Simulation summary

ReHf₂S₃Se₃ [Cm, #8] / MS1 / DOS near E<sub>F</sub> (about ±0.2 eV) 0.175 states/eV per atom
Ti8Cr [I4/mmm] / mBEEF / DOS near E<sub>F</sub> (about ±0.2 eV) 1.770 states/eV per atom